Calculated properties

| compound | symmetry | case | observed | method | remark | result |
|---|---|---|---|---|---|---|
| Ag2ZnSe2 | P21 | - | - | r2SCAN+rVV10 | - | crystallographic density Dx 6.92 g/cm3; decomposition energy ΔEd (compound minus competing phases) 51 meV/atom; cohesion energy 3.04 eV atom⁻¹; DOS at EF 0.01 per eV per atom |
| LaFe2P2 | I4/mmm | - | - | r2SCAN+rVV10 | - | maximum local moment m_max 2.30 Bohr magnetons; magnetization 0.00 T; magnitude of the spin polarization at the Fermi level 0.0 %; min(E_non-FM) − EFM -89 meV per magnetic atom |
| BiLi5O5 | C2/m | - | - | r2SCANh | - | computed lowest direct bandgap 3.49 eV; computed band gap in the presence of spin-orbit coupling 3.05 eV; crystallographic density Dx 4.70 g/cm3; decomposition energy ΔEd (compound minus competing phases) -2 meV/atom |
| B2 CoTi | - | non-spin-polarized | - | r²SCAN | - | crystallographic density Dx 6.90 g/cm3; cohesion energy 4.95 eV atom⁻¹; DOS at EF 1.41 per eV per atom |
| SnPt2Er | P63/mmc | - | - | r²SCAN | - | E_form -1.10 eV atom⁻¹ |
| BaO2H2 | P63mc | - | BaO2H2 (phase not stated): formation enthalpy -946.4 kJ/mol (298 K) | r2SCAN+rVV10 | - | E_form -1.88 eV atom⁻¹ |
| Rb3Sb7 | P63 | - | - | HSE | - | computed lowest direct bandgap 1.79 eV |
| alpha-PtO2 | P-3m1 | - | density 10.2 g/cm³ | r2SCAN+rVV10 | - | crystallographic density Dx 11.10 g/cm3; decomposition energy ΔEd (compound minus competing phases) 69 meV/atom; cohesion energy 4.54 eV atom⁻¹ |
| Ga4Zr5Lu | P4/m | - | - | r²SCAN | - | crystallographic density Dx 7.43 g/cm3; decomposition energy ΔEd (compound minus competing phases) 16 meV/atom; cohesion energy 5.01 eV atom⁻¹; DOS at EF 0.93 per eV per atom |
| InOI | Pmmn | - | - | rev-vdW-DF2 | - | crystallographic density Dx 5.81 g/cm3; decomposition energy ΔEd (compound minus competing phases) 32 meV/atom |
| PuLuO4 | P4/mmm | - | - | r²SCAN | - | average volume per atom 12.2 Å3/atom |
| AlLiS2 | P41212 | - | - | HSE | - | total magnetic moment per atom 0.00 μ_B/atom |
| ThCa2Na2O5 | C2/m | - | - | r²SCAN | without LO-TO splitting | top zone-centre optical mode 618 cm⁻¹ |
| IrAgF7 | Imma | - | - | r²SCAN | - | maximum local moment m_max 0.93 Bohr magnetons; magnetization 0.14 T; magnitude of the spin polarization at the Fermi level 83 %; min(E_non-FM) − EFM 6 meV per magnetic atom |
| K3SbS4 | I-43m | temperature: 300 | - | PET-MAD, anharmonic (SCPH), on a structure that the potential relaxed and DFT didn't | - | minimum static SCPH frequency in the supercell at 300 K with a machine-learning interatomic potential -20 cm⁻¹; lowest static phonon frequency among unit-cell-doubling modes at 300 K from SCPH using a machine-learning interatomic potential -20 cm⁻¹; static ω(Γ) of the lowest optical mode, if IR-active, at T = 300 K (SCPH, MLIP) 59 cm⁻¹; degree of anharmonicity σ at 300 K from SCPH with a machine-learning potential 0.30; lowest temperature of dynamical stability from SCPH with an MLIP 1060 K |
| AcMoO3 | R-3c | - | - | r²SCAN | - | E_form -2.79 eV atom⁻¹ |